Simulation summary

α-cristobalite SiO2(101) at a hydroxyl coverage of 4.9 nm⁻² (one OH per silanol Si), reaction O-W(NtBu)2(NMe2)* + NH2 → O-W(NtBu)2(NMeCH2)* + NH3 (hydrogen abstraction by a radical; following O-H* + W(NtBu)2(NMe2)2 → O-W(NtBu)2(NMe2)* + HNMe2; the grafted W is bonded to one O of the surface), 1.63 nm² cell / HSE06-D3(BJ)//r2SCAN+rVV10 / lowest unoccupied level of the slab (after the step, with any gaseous product gone, relative to vacuum) -2.33 eV